DFT results

According to PBE, the (001) surface of orthorhombic InCl (indium(I) chloride) (Cmcm, no. 63) (11.3 Å thick film) has a surface energy of 0.11 J/m².
According to PET-OMat-S (machine-learned potential), the (11-20) surface of CsKBr2 (P-3m1) (7.1 Å film) has a surface energy of 0.16 J/m².